With GGA-PBEsol, we obtain for a Ge atom occupying a Si lattice site (site 1 of 5) in SnSi9 [Cm] (1 in 27) an energy of substitution of 0.0 eV.

Calculations on Al substituting for Ga (site 3 of 3) in Sr2Ir3AgGa4 [C222] (1 in 12) with PET-OMat-S (machine-learned potential) yield an energy of substitution of -0.2 eV.

Calculations on Re substituting for Sn in SnSb2Te4 [R-3m] (1 in 4) with GGA-PBEsol (remark: doubtful: it includes the strain energy of another functional's geometry) yield an energy of substitution of 3.2 eV.

With PET-MAD-S 1.6 (machine-learned potential), we obtain for a Sb atom occupying a P lattice site in Zr2ScP [Cmcm] (1 in 6) an energy of substitution of 1.7 eV.

Calculations on a K atom occupying a vanadium lattice site in B2 RuV (1 in 16) with GGA-PBEsol yield an energy of substitution of 5.1 eV.

Calculations on a Cl atom occupying a S lattice site (site 1 of 2) in a sheet of TiS2I2 (1 in 12) with GGA-PBEsol yield an energy of substitution of 0.4 eV.

Calculations on P substituting for S in Cu2GeS2Te [Imm2] (1 in 10) with r²SCAN yield an energy of substitution of 1.0 eV.

Calculations on a Pd atom occupying a Rh lattice site in RhIr4 [C2/m] (1 in 6) with GGA-PBEsol yield an energy of substitution of 0.5 eV.

Calculations on Pd substituting for Ni in ZrNi4In [F-43m] (1 in 16) with r²SCAN yield an energy of substitution of -0.1 eV.

Calculations on a Ge atom occupying an Al lattice site in AlB2As3 [I-4m2] (1 in 9) with DFT-LDA (remark: doubtful: it includes the strain energy of another functional's geometry) yield an energy of substitution of 1.4 eV.

Calculations on Te substituting for Se (site 1 of 2) in Pb8S5Se3 [P2/m] (1 in 6) with HSE (remark: doubtful: it includes the strain energy of another functional's geometry) yield an energy of substitution of 0.5 eV.

With r2SCAN+rVV10, we obtain for a F atom occupying an O lattice site (site 1 of 3) in γ-Ti3O5 (1 in 20) an energy of substitution of 0.7 eV.

With r²SCAN, we obtain for a Cs atom occupying a K lattice site in KIBr6 [C2/m] (1 in 4) (remark: doubtful: it includes the strain energy of another functional's geometry) an energy of substitution of -0.3 eV.

Calculations on a Zn atom occupying a Cu lattice site in stannite SnFeCu2S4 (1 in 8) with r2SCAN+rVV10 (remark: not the ground state; doubtful: it includes the strain energy of another functional's geometry) yield an energy of substitution of -0.2 eV.

Calculations on a Mg atom occupying a Ca lattice site in CaTeO4 [P2/c] (1 in 8) with HSE yield an energy of substitution of 1.5 eV.

Calculations on a Sn atom occupying a Sb lattice site (next to 6 Te) in Sb4S3SeTe2 [Cm] (1 in 12) with optB88-vdW yield an energy of substitution of -0.1 eV.